Relaxed structures from a DFT study of the gas-phase protolysis Mo(OH)2F4 + H2O → Mo(OH)3F3 + HF

They can include metastable forms and fragments. Learned potentials proposed many of the starting structures.

A free molecule (3 F, 3 H, 1 Mo and 3 O atoms, singlet), relaxed in ωB97X-D3(BJ):
10
pbc="F F F"
Mo -0.099 -0.135 0.084
F -1.312 -0.001 1.499
F 0.526 -1.652 0.978
F -1.353 -1.296 -0.673
O -0.826 1.493 -0.392
H -1.435 1.969 0.19
O 1.39 0.647 0.845
H 2.062 0.124 1.303
O 0.738 -0.345 -1.549
H 0.308 -0.803 -2.285

The reactants' complex (4 F, 4 H, 1 Mo and 3 O atoms, singlet), relaxed in ωB97X-D3(BJ):
12
pbc="F F F"
Mo 0.911 0.07 -0.56
F 2.34 1.175 -0.081
F 1.639 -0.564 -2.116
F 1.883 -1.256 0.283
F 0.254 0.549 1.159
O -0.636 -0.806 -0.704
H -1.392 -0.882 -0.023
O 0.286 1.597 -1.39
H 0.824 2.398 -1.456
O -2.209 -0.684 1.289
H -2.361 -1.454 1.853
H -1.54 -0.143 1.746
